| formula | symmetry | functional | remark | formation energy [eV/atom] |
|---|---|---|---|---|
| In₂CaSi₂O₈ | P-3c1 | vdW-DF-cx | doubtful: it includes the strain energy of another functional's geometry | -2.38 |
| SbTaSe₄ | Cmmm | PBE | - | -0.30 |